First-principles data

* intermetallic CoAg3Cu2 (space group C2/m): GGA-PBEsol polycrystalline longitudinal elastic wave velocity vl 4.351 km s⁻¹, polycrystalline shear wave velocity 1.921 km s⁻¹, ΘD (elastic) 268.3 K